When a Re(C) center in 3C-SiC [F-43m] is calculated with HSE06 (remark: spin-orbit coupling matters here, and is left out; less sure for a partly filled d or f shell), the transition level above valence band (+2/+1) is 0.73 eV, the transition level below conduction band (+2/+1) is 1.50 eV, the transition level above valence band (+1/0) is 1.77 eV and the transition level below conduction band (+1/0) is 0.46 eV.